## triclinic FeMo₂O₁₀ [P-1]
r2SCAN+rVV10 results
largest spin moment within a sphere: 3.70 μB

## AgFeO4 [P-1]
r2SCAN+U results
largest spin moment within a sphere: 3.19 μB